First-principles data

At the rev-vdW-DF2 level, Ni(CH3C(O)CHC(CH2)O)(acac) adsorbed on Ni/Si-terminated NiSi(111) (acac: acetylacetonate) (remark: close to its periodic image, so may depend on the cell's size) shows a maximum Ni-O bond length within the adsorbate of 1.96 angstrom and a maximum C-O bond length within the adsorbate of 1.44 angstrom.